| compound | symmetry | theory | Re ε$_r$ at 633 nm wavelength | ε″(633 nm) |
|---|---|---|---|---|
| LaRhZn | P-62m | r2SCAN | -0.29 | 21 |
| Hf$_3$PdPt$_{12}$ | P4/mmm | r2SCAN | 4.1 | 37 |
| B2 AuHo | - | r2SCAN | -5.3 | 5.5 |
| Ag$_3$AuCa$_3$ | R-3 | r2SCAN | -12 | 10 |
| InPd$_{14}$Te | P4/mmm | r2SCAN | -11 | 19 |
| Ba$_3$Ga$_3$Zn$_2$ | Cmcm | r2SCAN | 1.7 | 17 |
| Ag$_9$Bi$_2$Sr | R-3m | r2SCAN | -13 | 16 |
| I$_4$LiTe | Cccm | r2SCAN+rVV10 | 0.17 | 3.3 |
| In$_{12}$Mg$_6$Sn | R-3m | r2SCAN | -33 | 23 |
| TiFeSi | Amm2 | r2SCAN | 3.4 | 24 |
| Ag$_2$LaMg$_{10}$ | Fmmm | r2SCAN | -19 | 17 |
| CaPd$_2$Ti | P4/mmm | r2SCAN | -3.9 | 14 |
| Ta₄GaGe | P4/mcc | r2SCAN | 7.1 | 22 |
| LaYCu10 | Pmmm | r2SCAN | -7.3 | 8.9 |
| AgMg$_4$Pd$_2$ | R-3m | r2SCAN | -17 | 8.3 |
| Ge$_2$NiRhSr$_2$ | Ibam | r2SCAN+rVV10 | -4.1 | 11 |
| Al$_2$Rh$_5$Si | Pbam | r2SCAN | 2.4 | 28 |
| CaCoLa$_2$Mg | P4/mmm | r2SCAN | -4.6 | 13 |
| Au$_4$La$_3$Si$_4$ | Immm | r2SCAN | 5.1 | 23 |
| indium(I) selenide | C2/m | r2SCAN+rVV10 | 11 | 21 |
| Y6Ru5Au | Immm | r2SCAN | -4.6 | 12 |
| Bi$_3$HfZr$_{12}$ | Pmmm | r2SCAN | -3.2 | 24 |
| Pd3PtIn4 | R3 | r2SCAN | -6.6 | 23 |
| AlRh$_2$Y$_6$ | Immm | r2SCAN | -0.72 | 19 |